First-principles data

## TaBr adsorbed on Al-terminated Al3Ta(110) precovered with 2.9 I per nm², 1.4 nm² cell
rev-vdW-DF2 results
remark: an adsorbed state may be short-lived
shortest adsorbate-surface Ta-Ta bond length: 2.66 Å
nearest surface Al distance from adsorbate Ta: 2.70 Å
nearest surface Al distance from adsorbate Br: 2.55 Å
Ta–Br bond length in the adsorbate: 2.76 Å